First-principles data

C14H15NO4 in P-1 by r2SCAN+rVV10 → distance to the next valence band 0.01 eV
Pt4IrLa7 in Cm, no. 8 by r2SCAN → elastic constant (C11) 88.3 GPa, elastic constant (C12) 50.6 GPa, elastic constant (C13) 41.6 GPa, elastic constant (C22) 94.0 GPa, elastic constant (C23) 39.2 GPa, elastic constant (C33) 81.2 GPa
C18H16MnN5O4 in P-1, no. 2 by r2SCAN+rVV10 → mean field temperature 85 K, Curie Weiss temperature -85 K, magnon bandwidth 11 meV, fastest magnon speed 11 km/s
chalcopyrite CuInSe2 in I-42d by r2SCAN → wavelength (dip in reflectance) 400 nm, reflectance (dip in reflectance) 23 %
ReTl2I2Br4 in C2/m, no. 12 by r2SCAN+rVV10 → energy above hull 1 meV/atom, cohesive energy 3.00 eV/atom, density 6.71 g/cm³, formation energy with spin-orbit coupling -0.556 eV/atom
C2O3F6 in P-1, no. 2 by r2SCAN+rVV10 → formation energy -1.41 eV per atom
Ga2Cu5Ni in Pbam, no. 55 by r2SCAN → plasma frequency 6.30 eV, rms Fermi velocity 6.92 ×10⁵ m/s, resistivity times mean free path 9.14 ×10⁻¹⁶ Ω m², lowest plasma frequency 6.07 eV, highest plasma frequency 6.46 eV, resistivity times mean free path along best axis 9.01 ×10⁻¹⁶ Ω m²
AuFeLa2C in P4/mmm, no. 123 by r2SCAN (remark: metallic, and in good metals electrons carry most of the heat) → bulk over shear modulus 2.22, longitudinal sound speed 4.09 km/s, transverse sound speed 2.17 km/s, mean sound speed 2.42 km/s, Debye temperature 259 K, minimum lattice thermal conductivity 0.60 W/(m K)